Benchmark for LuOsB2 (Pnma)

Band gap: calculated: DFT (r2SCAN) 0.00 eV | lab: 0 eV (B2LuRu type, a metal, no gap)